{"formula": "fluorinated m-HfO2(-111) slab with 18.3 F atoms per nm² of surface", "case": "surface Hf atom (bonded to 5 F, and to F of the adsorbate; 0.1 Å above the adsorbate-free surface's top heavy atom) beside reacted F2 (split into 2 × F (on Hf)), adsorption density 0.76 nm⁻²", "xc": "PBEsol ΔSCF on r2SCAN+rVV10 geometries", "remark": "its lab check passed, but had no case like this; the surface is metastable, as it has a lower form; other products may be lower; less sure for a transition metal in a compound", "Hf 4f7/2 BE shift from the substrate signal [eV]": 2.03}